DFT results

* wurtzite GaN, F at the N position (F_N), charge +1, spin 1/2, about Cs symmetry, nucleus: Ga with 3 N at 1.95 Å, with the most spin: HSE06 (remark: this charge is never the stable one; the isotropic part lacks core polarization) smallest-magnitude principal value of the ⁶⁹Ga hyperfine tensor 1698 MHz, ⁶⁹Ga A-tensor eigenvalue of intermediate magnitude 1698 MHz, gallium-69 hyperfine parameter along the principal axis of strongest coupling 1953 MHz
* β-Ga2O3, N-C pair (N_O–C_O), charge 0, spin 1/2, on the O site with 3 Ga at a mean 1.87 Å and the O site with 3 Ga at a mean 1.87 Å, about Cs symmetry, nucleus: Ga with 5 O at 1.94 to 2.10 Å and 1 N at 2.06 Å, 2.94 Å from the atom with the most spin: HSE06 (remark: this charge is never the stable one; the isotropic part lacks core polarization) smallest-magnitude principal value of the ⁶⁹Ga hyperfine tensor -20.7 MHz, ⁶⁹Ga A-tensor eigenvalue of intermediate magnitude -21.2 MHz, gallium-69 hyperfine parameter along the principal axis of strongest coupling -22.5 MHz